DFT results

* V_O with 2 N substituting for 2 adjacent O, near the amorphous Al2O3/amorphous InGaZnO4 interface, distance from interface 1 into the amorphous InGaZnO4: 6.4 Å: r²SCAN (remark: one site in one model; the glass itself may hold the carrier; includes a wider rearrangement of the stack; an unsure charge correction; the same calculation in HSE06 missed its lab check) +4/+3 trap level above the valence band edge of amorphous InGaZnO4 0.76 eV, +3/0 trap level above the valence band edge of amorphous InGaZnO4 0.87 eV